Computed values

GeMo$_{31}$S$_{64}$ [P-6m2, no. 187] by r2SCAN+rVV10 -> density 4.86 g/cm³, energy above competing phases 37 meV/atom, cohesive energy 4.97 eV/atom
CuFe8Ga7Te8O48 [P312] by hybrid DFT (HSE06) -> formation energy -1.3 eV/atom
CaCu$_4$Sn$_2$ intermetallic [I4/mcm, no. 140] by DFT (r2SCAN) -> shear modulus 32 GPa, Young's modulus 86 GPa
Li4ZrTiN4 [P-3m1] by hybrid DFT (HSE06) -> theoretical band gap 2.1 eV
MgIn$_2$Te$_4$ (magnesium indium telluride) [R-3m, no. 166] by rev-vdW-DF2 -> density 5.24 g/cm³, energy above competing phases 13 meV/atom [measured: MgIn2Te4 (β-Cu2HgI4 type, I-42m): density = 5.39 g/cm³]
Fe2DySiC [Cmcm], (112) face by DFT (r2SCAN) -> work function 4.0 eV
ordered Zr$_{0.375}$Ti$_{0.625}$N(01-12) [R-3m, no. 166] by RPBE -> adsorption energy of whole N2 in RPBE -0.24 eV
Ba$_7$La$_{16}$Cu$_4$CoPt$_4$O$_{40}$ [P1, no. 1] by r2SCAN+U -> formation energy -2.9 eV/atom
spinel tin(IV) nitride [Fd-3m, no. 227] by hybrid DFT (HSE06) -> formation energy 0.2 eV/atom
Ti$_{10}$GeSb$_6$(10-10) [P-31m, no. 162] by DFT (r2SCAN) -> work function 4.3 eV
Zr$_4$CN$_3$(01-18) [R-3m, no. 166] by DFT (r2SCAN) -> adsorption energy of O by r2SCAN -1.165 eV
ordered Mg$_{0.5}$Cd$_{0.5}$Te [P-4m2, no. 115], antimony at the tellurium position by the study of a defect (r2SCAN+rVV10, against HSE06's band edges, with one trapped carrier's self-interaction removed) -> defect's formation energy in mid-gap, under the growth that favours it 0.94 eV
SrZrGeO$_5$ [C2/c, no. 15] by DFT (r2SCAN) -> depth of the self-trapped electron's level 2.00 eV, electron self-trapping energy 0.20 eV, self-trapping energy of an electron on a metal or metalloid 0.20 eV
ordered BeSnAs$_{0.5}$P$_{1.5}$ [C2, no. 5] by DD-RSH-CAM with spin-orbit coupling -> theoretical excess of the least direct gap over the band gap by DD-RSH-CAM 0.08 eV
hexagonal mercury oxide by r2SCAN+rVV10 -> magnetic moment 0.0 μB/atom
GaTaO$_4$ (gallium orthotantalate) [C2/m, no. 12] by DFT (r2SCAN) -> depth of the self-trapped hole's level 2.07 eV, hole self-trapping energy 0.723 eV